Calculated properties

BSb₃N in #150, wavelength: 633, thickness: 10 by r2SCAN => volume-normalized absorption cross-section of a small spherical particle in water, averaged over λ = 400–700 nm 15.9 μm² per μm³, volume-normalized absorption cross-section of a small spherical particle in water, averaged over λ = 700–1350 nm 2.3 μm² per μm³, mean imaginary relative permittivity ε″ due to interband transitions in the 800–2500 nm range 77.1